1. Mg2PdPt3Si4 in P-4m2: r2SCAN electronic DOS at the Fermi energy 0.43 per eV per atom
2. rhombohedral LaPt2Zn in R-3m, rhombohedral: r2SCAN imaginary dielectric function ε_2 (interband only) at 3 eV 11, imaginary dielectric function ε_2 (interband only) at 5 eV 6.6